DFT results

Compound; Symmetry; Case; Functional; Remark; Result
LaCN2F; Cmcm; conduction electrons; r2SCAN with spin–orbit coupling; -; "Seebeck coefficient at 900 K and a carrier concentration of 1e+18 cm⁻³ -636 μV/K; Seebeck coefficient at 900 K and a carrier concentration of 1e+19 cm⁻³ -439 μV/K; Seebeck coefficient at 900 K and a carrier concentration of 1e+20 cm⁻³ -246 μV/K; Seebeck coefficient at 900 K and a carrier concentration of 1e+21 cm⁻³ -89 μV/K"
MgCaP2Se6; R3; holes in the valence band; r2SCAN with spin–orbit coupling; -; "Seebeck coefficient at 900 K and a carrier concentration of 1e+18 cm⁻³ 784 μV/K; Seebeck coefficient at 900 K and a carrier concentration of 1e+19 cm⁻³ 586 μV/K; Seebeck coefficient at 900 K and a carrier concentration of 1e+20 cm⁻³ 388 μV/K; Seebeck coefficient at 900 K and a carrier concentration of 1e+21 cm⁻³ 197 μV/K"
iridium(III) selenide; R-3c; holes in the valence band; r2SCAN with spin–orbit coupling; The undoped crystal's own electrons and holes change the coefficient by 10 μV/K or more up to 10¹⁸ per cm³ at 600 K and up to 10¹⁹ at 900 K, and the second set's often at heavier doping and lower temperature too. Those values hang on the gap, and on giving electrons and holes the same relaxation time. r2SCAN usually makes a gap too narrow. HSE06 gives these bands a gap of 1.07 eV; "Seebeck coefficient at 900 K and a carrier concentration of 1e+18 cm⁻³ 61 μV/K; Seebeck coefficient at 900 K and a carrier concentration of 1e+19 cm⁻³ 230 μV/K; Seebeck coefficient at 900 K and a carrier concentration of 1e+20 cm⁻³ 321 μV/K; Seebeck coefficient at 900 K and a carrier concentration of 1e+21 cm⁻³ 163 μV/K"
Ca2Sb2O2Se3; C2/m; conduction electrons; HSE06 with spin–orbit coupling; -; "Seebeck coefficient at 900 K and a carrier concentration of 1e+18 cm⁻³ -227 μV/K; Seebeck coefficient at 900 K and a carrier concentration of 1e+19 cm⁻³ -424 μV/K; Seebeck coefficient at 900 K and a carrier concentration of 1e+20 cm⁻³ -252 μV/K; Seebeck coefficient at 900 K and a carrier concentration of 1e+21 cm⁻³ -108 μV/K"
Ba2La3Si3O12F; P63/m; holes; HSE06 with spin–orbit coupling; The holes are so heavy that they may hop rather than move in bands, which the calculation assumes; "Seebeck coefficient at 900 K and a carrier concentration of 1e+18 cm⁻³ 815 μV/K; Seebeck coefficient at 900 K and a carrier concentration of 1e+19 cm⁻³ 617 μV/K; Seebeck coefficient at 900 K and a carrier concentration of 1e+20 cm⁻³ 419 μV/K; Seebeck coefficient at 900 K and a carrier concentration of 1e+21 cm⁻³ 226 μV/K"
Ge2SiS4; P21/c; conduction electrons; HSE06 with spin–orbit coupling; -; "Seebeck coefficient at 900 K and a carrier concentration of 1e+18 cm⁻³ -744 μV/K; Seebeck coefficient at 900 K and a carrier concentration of 1e+19 cm⁻³ -546 μV/K; Seebeck coefficient at 900 K and a carrier concentration of 1e+20 cm⁻³ -348 μV/K; Seebeck coefficient at 900 K and a carrier concentration of 1e+21 cm⁻³ -153 μV/K"
ordered Ga1.5Al0.5O3; R-3; holes in the valence band; r2SCAN with spin–orbit coupling; -; "Seebeck coefficient at 900 K and a carrier concentration of 1e+18 cm⁻³ 866 μV/K; Seebeck coefficient at 900 K and a carrier concentration of 1e+19 cm⁻³ 667 μV/K; Seebeck coefficient at 900 K and a carrier concentration of 1e+20 cm⁻³ 469 μV/K; Seebeck coefficient at 900 K and a carrier concentration of 1e+21 cm⁻³ 273 μV/K"
cubic perovskite RbPbCl3; Pm-3m; electrons; r2SCAN with spin–orbit coupling; -; "Seebeck coefficient at 900 K and a carrier concentration of 1e+18 cm⁻³ -440 μV/K; Seebeck coefficient at 900 K and a carrier concentration of 1e+19 cm⁻³ -250 μV/K; Seebeck coefficient at 900 K and a carrier concentration of 1e+20 cm⁻³ -106 μV/K"
Ba2AuAs; Fm-3m; electrons; r2SCAN with spin–orbit coupling; The undoped crystal's own electrons and holes change the coefficient by 10 μV/K or more up to 10¹⁹ per cm³ at 900 K, and the second set's often at heavier doping and lower temperature too. Those values hang on the gap, and on giving electrons and holes the same relaxation time. r2SCAN usually makes a gap too narrow. HSE06 gives these bands a gap of 0.86 eV; "Seebeck coefficient at 900 K and a carrier concentration of 1e+18 cm⁻³ -289 μV/K; Seebeck coefficient at 900 K and a carrier concentration of 1e+19 cm⁻³ -406 μV/K; Seebeck coefficient at 900 K and a carrier concentration of 1e+20 cm⁻³ -230 μV/K; Seebeck coefficient at 900 K and a carrier concentration of 1e+21 cm⁻³ -84 μV/K"
RbAuTe; Pmma; holes; HSE06 with spin–orbit coupling; -; "Seebeck coefficient at 900 K and a carrier concentration of 1e+18 cm⁻³ 661 μV/K; Seebeck coefficient at 900 K and a carrier concentration of 1e+19 cm⁻³ 464 μV/K; Seebeck coefficient at 900 K and a carrier concentration of 1e+20 cm⁻³ 267 μV/K; Seebeck coefficient at 900 K and a carrier concentration of 1e+21 cm⁻³ 83 μV/K"
β-Na2S2; P63/mmc; holes; HSE06 with spin–orbit coupling; -; "Seebeck coefficient at 900 K and a carrier concentration of 1e+18 cm⁻³ 809 μV/K; Seebeck coefficient at 900 K and a carrier concentration of 1e+19 cm⁻³ 611 μV/K; Seebeck coefficient at 900 K and a carrier concentration of 1e+20 cm⁻³ 413 μV/K; Seebeck coefficient at 900 K and a carrier concentration of 1e+21 cm⁻³ 217 μV/K"
Bi2P4O13; C2/c; conduction electrons; r2SCAN with spin–orbit coupling; -; "Seebeck coefficient at 900 K and a carrier concentration of 1e+18 cm⁻³ -755 μV/K; Seebeck coefficient at 900 K and a carrier concentration of 1e+19 cm⁻³ -556 μV/K; Seebeck coefficient at 900 K and a carrier concentration of 1e+20 cm⁻³ -358 μV/K; Seebeck coefficient at 900 K and a carrier concentration of 1e+21 cm⁻³ -162 μV/K"
calcium titanium phosphate; R-3; conduction electrons; HSE06 with spin–orbit coupling; The electrons are so heavy that they may hop rather than move in bands, which the calculation assumes; "Seebeck coefficient at 900 K and a carrier concentration of 1e+18 cm⁻³ -877 μV/K; Seebeck coefficient at 900 K and a carrier concentration of 1e+19 cm⁻³ -678 μV/K; Seebeck coefficient at 900 K and a carrier concentration of 1e+20 cm⁻³ -480 μV/K; Seebeck coefficient at 900 K and a carrier concentration of 1e+21 cm⁻³ -282 μV/K"
IrBi2; P21/c; holes; r2SCAN with spin–orbit coupling; The undoped crystal's own electrons and holes change the coefficient by 10 μV/K or more up to 10²⁰ per cm³ at 300 K, up to 10²⁰ at 600 K and up to 10²¹ at 900 K, and the second set's often at heavier doping and lower temperature too. Those values, of which some even have their sign reversed, hang on the overlap, and on giving electrons and holes the same relaxation time. HSE06 gives these bands a gap of 0.07 eV; "Seebeck coefficient at 900 K and a carrier concentration of 1e+18 cm⁻³ -8 μV/K; Seebeck coefficient at 900 K and a carrier concentration of 1e+19 cm⁻³ -1 μV/K; Seebeck coefficient at 900 K and a carrier concentration of 1e+20 cm⁻³ 62 μV/K; Seebeck coefficient at 900 K and a carrier concentration of 1e+21 cm⁻³ 124 μV/K"
ordered Ge0.5Si0.5O2; P3121; holes in the valence band; HSE06 with spin–orbit coupling; The holes are so heavy that they may hop rather than move in bands, which the calculation assumes; "Seebeck coefficient at 900 K and a carrier concentration of 1e+18 cm⁻³ 877 μV/K; Seebeck coefficient at 900 K and a carrier concentration of 1e+19 cm⁻³ 679 μV/K; Seebeck coefficient at 900 K and a carrier concentration of 1e+20 cm⁻³ 481 μV/K; Seebeck coefficient at 900 K and a carrier concentration of 1e+21 cm⁻³ 283 μV/K"
orthorhombic lithium titanyl phosphate; -; holes in the valence band; HSE06 with spin–orbit coupling; -; "Seebeck coefficient at 900 K and a carrier concentration of 1e+18 cm⁻³ 794 μV/K; Seebeck coefficient at 900 K and a carrier concentration of 1e+19 cm⁻³ 595 μV/K; Seebeck coefficient at 900 K and a carrier concentration of 1e+20 cm⁻³ 397 μV/K; Seebeck coefficient at 900 K and a carrier concentration of 1e+21 cm⁻³ 200 μV/K"